Computed values

B3LYP-D4/C-PCM predicts that the first intermediate in the aqueous cleavage of the Si-N bond of Si(NH2)2(OH)-NH2 (a cluster model of silicon nitride) by OH⁻ with N(CH3)4⁺ (3 further explicit waters, etchant at 1 mol/L, its parts already together, associative path; at this point: adduct) has a distance between the central Si and the leaving N of 1.775 Å.
B3LYP-D4/C-PCM gives the third transition state in the aqueous cleavage of the Si-N bond of Si(OH)3-NHSi(OH)3 (a cluster model of silicon nitride) by OH⁻ with N(CH3)4⁺ (3 further explicit waters, etchant at 1 mol/L, its parts already together, associative path; at this point: Si-N breaks) a distance between the central Si and the leaving N of 2.425 Å and an unsigned wavenumber of the imaginary mode of 161 cm^-1.
ωB97X-D3(BJ) predicts that an intermediate of the gas-phase ligand exchange Sc(Me-amd)Cp2 + Si2H6 → ScHCp2 + CH3NC(CH3)N(CH3)SiH2SiH3 (singlet, with both the old and the new bonds; Me-amd: N,N'-dimethylacetamidinate) has a d(Si–N) for the bond formed by the reaction of 2.05 Å and a Mayer bond order for the silicon–nitrogen bond established in the course of the reaction of 0.50.
B3LYP-D4/C-PCM gives the second intermediate in the aqueous cleavage of the Si-N bond of SiF3-NHSiF3 (a cluster model of silicon nitride) by OH⁻ (3 further explicit waters, etchant at 1 mol/L, associative path; at this point: adduct) a distance between the central Si and the leaving N of 1.803 Å.
B3LYP-D4/C-PCM gives the fourth transition state in the aqueous cleavage of the Si-N bond of SiF3-NHSiF3 (a cluster model of silicon nitride) by acid hydrolysis with H3O⁺ (3 further explicit waters, etchant at 1 mol/L, associative path; at this point: Si-N breaks) a distance between the central Si and the leaving N of 2.293 Å and an unsigned wavenumber of the imaginary mode of 127 cm^-1.
ωB97X-D3(BJ) gives the gas-phase protolysis Si(CH3)3(N(CH3)2) + CH3CH2OH → Si(CH3)3(OCH2CH3) + HN(CH3)2 a length of the reacting Si–N bond in the first reactant of 1.74 Å, a Si–N Mayer bond order in the first reactant (reacting bond) of 1.07, a Hirshfeld charge of Si in the first reactant of 0.41 e, a r(H-O) for the reacting bond of reactant 2 of 0.96 Å and a MBO(H–O) for the reacting bond in the second reactant of 0.98.
B3LYP-D4/C-PCM predicts that TS2 of aqueous Si-N scission by NH<sub>2</sub>O⁻ (silicon nitride modeled as the cluster SiF<sub>3</sub>-NHSiH<sub>3</sub>) (3 further explicit waters, etchant at 1 mol/L, associative path; at this point: Si-O forms) has a distance between the central Si and the leaving N of 1.732 Å, an unsigned wavenumber of the imaginary mode of 219 cm^-1, a silicon–oxygen separation along the forming bond of 2.184 Å and an angle between the forming bond and the leaving-group bond of 154 deg.
B3LYP-D4/C-PCM gives the second transition-state structure of Si-N bond rupture in aqueous Si(NHSiH<sub>3</sub>)(OH)<sub>2</sub>-NHSiH<sub>3</sub> (Si₃N₄ cluster) by HF with added HCl (3 further explicit waters, etchant at 1 mol/L, its parts already together, associative path; at this point: Si-N breaks) a distance between the central Si and the leaving N of 2.640 Å and an unsigned wavenumber of the imaginary mode of 122 cm^-1.
B3LYP-D4/C-PCM gives the fourth intermediate in the aqueous cleavage of the Si-N bond of Si(NH2)F2-N(SiH3)2 (a cluster model of silicon nitride) by water (helped by NH3) (3 further explicit waters, etchant at 1 mol/L, associative path; at this point: adduct) a distance between the central Si and the leaving N of 1.828 Å.
ωB97X-D3(BJ) predicts that the transition state of the gas-phase silylation Ir(Me-amd)(CO)2 + Si2H6 → Ir(SiH3)(CO)2 + SiH3N(C(CH3)(NCH3))(CH3) (singlet path, step 2 of 2; Me-amd: N,N'-dimethylacetamidinate) has a d(Si–N) for the bond formed by the reaction of 2.70 Å and a Mayer bond order for the silicon–nitrogen bond established in the course of the reaction of 0.16.
B3LYP-D4/C-PCM predicts that the second transition state for H<sub>3</sub>PO<sub>4</sub>-assisted hydrolysis of the Si–N bond in the silicon nitride cluster model Si(NH<sub>2</sub>)<sub>3</sub>-NH<sub>2</sub> in aqueous solution (3 further explicit waters, etchant at 1 mol/L, associative path; at this point: 2 H transfers) has a distance between the central Si and the leaving N of 1.985 Å and an unsigned wavenumber of the imaginary mode of 713 cm^-1.
B3LYP-D4/C-PCM gives the second intermediate in the aqueous cleavage of the Si-N bond of SiF3-NHCH3 (a cluster model of SiCN) by water (helped by H3PO4) (3 further explicit waters, etchant at 1 mol/L, associative path; at this point: adduct) a distance between the central Si and the leaving N of 1.929 Å, an internuclear separation R(Si–O) of the new bond of 1.663 Å and a bond angle between the newly attached and departing groups of 89 deg.
ωB97X-D3(BJ) gives the reactant complex of the gas-phase ligand exchange Ru(Me-amd)2(CO)2 + SiH2I2 → Ru(Me-amd)I(CO)2 + SiH2IN(C(CH3)(NCH3))(CH3) (singlet; Me-amd: N,N'-dimethylacetamidinate) a d(Si–N) for the bond formed by the reaction of 1.77 Å and a Mayer bond order for the silicon–nitrogen bond established in the course of the reaction of 0.92.
B3LYP-D4/C-PCM gives the fifth transition state in the aqueous cleavage of the Si-N bond of Si(SiH3)2(NH2)-NHSiH3 (a cluster model of silicon-rich nitride) by OH⁻ (3 further explicit waters, etchant at 1 mol/L, associative path; at this point: 2 Si-N bonds break and H transfer) a distance between the central Si and the leaving N of 2.421 Å and an unsigned wavenumber of the imaginary mode of 103 cm^-1.
B3LYP-D4/C-PCM predicts that INT2 of the aqueous Si–N bond cleavage in the Si(NH<sub>2</sub>)F<sub>2</sub>–NHSiH<sub>3</sub> silicon nitride model cluster by H<sub>3</sub>PO<sub>4</sub> with H<sub>3</sub>O⁺ (3 further explicit waters, etchant at 1 mol/L, its parts already together, associative path; at this point: adduct) has a distance between the central Si and the leaving N of 1.922 Å, an internuclear separation R(Si–O) of the new bond of 1.650 Å and a bond angle between the newly attached and departing groups of 92 deg.
B3LYP-D4/C-PCM predicts that the first activated complex in the rupture of the Si–N linkage of Si(CH<sub>3</sub>)<sub>2</sub>(NH<sub>2</sub>)-NHSiH<sub>3</sub> (cluster representing SiCN) by H2O with the participation of NH<sub>3</sub> in the aqueous phase (3 further explicit waters, etchant at 1 mol/L, associative path; at this point: Si-O forms and H transfer) has a distance between the central Si and the leaving N of 1.730 Å, an unsigned wavenumber of the imaginary mode of 62 cm^-1, a silicon–oxygen separation along the forming bond of 2.871 Å and an angle between the forming bond and the leaving-group bond of 75 deg.
ωB97X-D3(BJ) gives the transition state of the gas-phase protolysis Si(CH3)3(N(CH3)2) + HBr → SiBr(CH3)3 + HN(CH3)2 (S = 0 pathway, step 2 of 2) a length of the Si–N bond that is cleaved in the reaction of 2.08 Å, a MBO of the Si–N bond that breaks in the reaction of 0.60, a length of the H–Br bond that is cleaved in the reaction of 2.31 Å, a MBO of the H–Br bond that breaks in the reaction of 0.09, a d(Si–Br) for the bond formed by the reaction of 2.56 Å and a Mayer bond order for the silicon–bromine bond established in the course of the reaction of 0.68.
B3LYP-D4/C-PCM gives the fourth transition state in the aqueous cleavage of the Si-N bond of Si(OSiH3)2(NH2)-NHSiH3 (a cluster model of silicon oxynitride) by water (helped by NH3) (3 further explicit waters, etchant at 1 mol/L, associative path; at this point: H transfer) a distance between the central Si and the leaving N of 1.900 Å and an unsigned wavenumber of the imaginary mode of 1116 cm^-1.
B3LYP-D4/C-PCM gives IM3 in the aqueous-phase attack of H<sub>3</sub>PO<sub>4</sub> on the Si-N bond of Si(NH<sub>2</sub>)<sub>2</sub>(OH)-NHSiH<sub>3</sub> (Si₃N₄ cluster model) (3 further explicit waters, etchant at 1 mol/L, associative path; at this point: adduct) a distance between the central Si and the leaving N of 1.763 Å.
B3LYP-D4/C-PCM gives the third transition state in the aqueous cleavage of the Si-N bond of Si(OH)3-NH2 (a cluster model of silicon nitride) by HF2⁻ (no further explicit waters, etchant at 1 mol/L, associative path; at this point: Si-N breaks) a distance between the central Si and the leaving N of 2.484 Å and an unsigned wavenumber of the imaginary mode of 116 cm^-1.
B3LYP-D4/C-PCM gives the fourth intermediate in the aqueous cleavage of the Si-N bond of Si(NH2)F2-NHSiH3 (a cluster model of silicon nitride) by F⁻ with NH4⁺ (3 further explicit waters, etchant at 1 mol/L, its parts already together, associative path; at this point: adduct) a distance between the central Si and the leaving N of 1.949 Å, an internuclear separation R(Si–O) of the new bond of 1.711 Å and a bond angle between the newly attached and departing groups of 93 deg.
B3LYP-D4/C-PCM gives intermediate 1 on the pathway for Si-N bond scission in Si(NH<sub>2</sub>)<sub>2</sub>F-N(SiH<sub>3</sub>)<sub>2</sub> (Si₃N₄ cluster model) by H<sub>3</sub>PO<sub>4</sub> plus H<sub>3</sub>O⁺ in water (3 further explicit waters, etchant at 1 mol/L, its parts already together, associative path; at this point: adduct) a distance between the central Si and the leaving N of 1.734 Å, an internuclear separation R(Si–O) of the new bond of 1.841 Å and a bond angle between the newly attached and departing groups of 90 deg.
B3LYP-D4/C-PCM predicts that the first transition structure in the reaction where the H<sub>2</sub>F<sub>3</sub>⁻ anion cleaves the Si–N bond of SiH(OH)<sub>2</sub>–NHSiH<sub>3</sub> (a molecular model of silicon nitride) in water (3 further explicit waters, etchant at 1 mol/L, associative path; at this point: Si-F forms and H transfer) has a distance between the central Si and the leaving N of 1.893 Å, an unsigned wavenumber of the imaginary mode of 136 cm^-1, a silicon–fluorine separation along the forming bond of 2.382 Å and an angle between the forming bond and the leaving-group bond of 170 deg.
B3LYP-D4/C-PCM gives the second transition state in the aqueous cleavage of the Si-N bond of SiH(OH)2-NHSiH3 (a cluster model of silicon nitride) by two HF (3 further explicit waters, etchant at 1 mol/L, its parts already together, associative path; at this point: Si-N breaks) a distance between the central Si and the leaving N of 2.994 Å and an unsigned wavenumber of the imaginary mode of 74 cm^-1.
B3LYP-D4/C-PCM predicts that the third transition state in the aqueous cleavage of the Si-N bond of Si(NH2)2(OH)-N(SiH3)2 (a cluster model of silicon nitride) by HO2⁻ (keeping its O-O bond) (3 further explicit waters, etchant at 1 mol/L, associative path; at this point: Si-N breaks) has a distance between the central Si and the leaving N of 2.360 Å and an unsigned wavenumber of the imaginary mode of 152 cm^-1.
B3LYP-D4/C-PCM gives the first intermediate in the aqueous cleavage of the Si-N bond of Si(NH2)(OH)2-N(SiH3)2 (a cluster model of silicon nitride) by HF with H3PO4 (3 further explicit waters, etchant at 1 mol/L, its parts already together, associative path; at this point: adduct) a distance between the central Si and the leaving N of 1.747 Å, an internuclear separation R(Si–F) of the new bond of 1.773 Å and a bond angle between the newly attached and departing groups of 92 deg.
B3LYP-D4/C-PCM gives the silicon nitride cluster model Si(NH<sub>2</sub>)<sub>2</sub>(OH)-NHSiH<sub>3</sub> in the second intermediate state of its Si–N bond-breaking reaction with aqueous OH⁻ (4 further explicit waters, etchant at 1 mol/L, associative path; at this point: adduct) a distance between the central Si and the leaving N of 1.748 Å.
ωB97X-D3(BJ) predicts that the product complex of the gas-phase ligand exchange Nb((CH3)3CN)(N(CH3)2)3 + SiH(CH3)3 → NbH((CH3)3CN)(N(CH3)2)2 + Si(CH3)3(N(CH3)2) (multiplicity: singlet) has a d(Si–N) for the bond formed by the reaction of 1.81 Å and a Mayer bond order for the silicon–nitrogen bond established in the course of the reaction of 0.81.